Computed values

Formula	Space group	Functional	Remark	Energy of mixing ΔE_mix (reference states: ScCu and ScAl, both in space group Pm-3m) [meV/atom]
Sc4AlCu3	No. 229	DFT (PBEsol)	doubtful: it includes the strain energy of another functional's geometry	25.21